First-principles data

r2SCAN+rVV10 with HSE06 band edges gives Mg in an interstitial position in α-GeTe (under the most favourable growth conditions for the dopant, Δμ_Mg = -1.98 eV relative to the elemental phase) (remark: a lower state may be missing; not checked against measurements) an E$_{form}$ at the VBM (q = +2) of 1.72 eV, an E$_{form}$ at the VBM (q = 0) of 3.04 eV and a formation energy with the Fermi level at midgap of 2.44 eV.
RPBE gives the Σ7 (321)[-111] symmetric tilt grain boundary in bcc Mo (loaded normal to the GB at 0 K, lateral dimensions fixed, 30-site bicrystal, minimum width 2.7 Å, GB spacing 13 Å, 450 eV cutoff, strain relative to the clean bicrystal length, tension positive) a normal stress σ at a strain of 0% of -0.2 GPa, a normal stress σ at a strain of 3% of 8.7 GPa, a normal stress σ at a strain of 6% of 15.8 GPa, a normal stress σ at a strain of 9% of 21.1 GPa, a normal stress σ at a strain of 9.75% of 21.9 GPa and a normal stress σ at a strain of 10.5% of 19.5 GPa.
r2SCAN-D4//ωB97X-D3(BJ) predicts that the gas-phase dissociative ionization e⁻ + Ru(NMe2)2 → Ru(NMe2) + NMe2⁺ + 2 e⁻ (remark: not checked against measurements; a ground state's spin is unsure; the ion is taken intact, though it has a lower isomer) has an E$_{th}$ (thermochemical, 0 K) of 11.53 eV.
PBE0-D3(BJ)//ωB97X-D3(BJ) gives ion-pair production in the gas phase (e + CHClBrI → CHClBr⁺ + I⁻ + e) (remark: not checked against measurements) an E$_{th}$ (thermochemical, 0 K) of 7.09 eV.
DFT (PBEsol) gives polar Pca2₁ HfO$_{2}$ with cation-site Sc and anion-site H fractions of 3.12% and 1.56% respectively (no applied stress, random alloy modelled by one Hf$_{31}$ScO$_{63}$H SQS, single-domain, axis convention: 1 the longest axis, 3 parallel to P on the fluorite-referenced branch) (remark: not checked against measurements) an elastic tensor component C$_{11}$ of 389 GPa, an elastic tensor component C$_{22}$ of 393 GPa, an elastic tensor component C$_{33}$ of 387 GPa, an elastic tensor component C$_{23}$ of 130 GPa, an elastic tensor component C$_{13}$ of 118 GPa and an elastic tensor component C$_{12}$ of 151 GPa.
RPBE on rescaled rev-vdW-DF2 geometries predicts that Cl-doped Ru(10-11) (one substitutional dopant, site 4.4 Å below the surface) (remark: the same calculation in rev-vdW-DF2 missed its lab check on pure metals) has a substitution energy ΔE$_{sub}$ (Cl source: HCl gas minus 0.5 H$_{2}$, Ru sink: solid Ru) of 4.87 eV.
DFT-LDA gives wurtzite-structure GaN with 8.33% of its cation sites occupied by Gd ((0001) film, equibiaxial strain -1%, one SQS realization, cell contents Ga$_{44}$Gd$_{4}$N$_{48}$) (remark: not checked against measurements) an ε$_{⊥}$^S (static, E ⊥ c) of 10.18 and a static dielectric constant parallel to c at constant strain, ε$_{∥}$^S of 11.58.
HSE06 on r2SCAN geometries gives a Ga atom (bonded to 4 O at 1.82 to 1.89 Å) (the higher in coupling of 2 such) in amorphous InGaZnO4 of low density (5.24 g/cm³) (defect-free, quenched sample 4) (remark: such values missed their lab check; a learned potential made the glass) a ⁷¹Ga NMR quadrupolar coupling parameter C_Q of 14.4 MHz.